Calculated properties

According to r2SCAN+rVV10, a surface Ni atom (bonded to 12 Ni; 1.7 Å below the surface's top heavy atom; one of 16 alike) of clean Ni(100) surface has a shortest Ni–Ni bond length of 2.41 Å and a longest Ni–Ni bond length of 2.47 Å.